Task: estimate the r²SCAN+rVV10 result for Cl2 Pu1 S2 (#12).
Answer: Bader volume averaged over Pu sites 17.9 Å3, Bader volume averaged over S sites 27.0 Å3 and Bader volume averaged over Cl sites 29.4 Å3

Task: estimate the r²SCAN result for Mg6 Pd2 Zn1 (#164).
Answer: CIE 1976 lightness 89, CIELAB a* -2, CIE 1976 b* coordinate 2 and C* (CIELAB color) 2